SOGGA run on NaGaTe2 (space group I-42d), I_Te defect, 1/16 substitution (remark: doubtful: it relaxed to a cell whose proportions differ from the given one's by over 8%) finished: total spin moment ms of the cell = 0.749 Bohr magnetons, maximum local spin moment = 0.096 Bohr magnetons
BEEF-vdW run on CoPt2Si3 (space group P21/m) finished: volume per atom = 14 Å3/atom
HSEsol run on Mn2Co3Ga (space group P-3m1), Ge_Ga defect, 1/6 substitution finished: density of states N(E) averaged over approximately EF ± 0.4 eV = 0.397 states/eV per atom, degree of spin polarisation around EF = -24.04 %, total spin moment ms of the cell = 65.43 Bohr magnetons, maximum local spin moment = 3.502 Bohr magnetons
MS0 run on Hf4CN3 (space group P4/mmm) finished: density of states N(E) averaged over approximately EF ± 0.2 eV = 0.260 states/eV per atom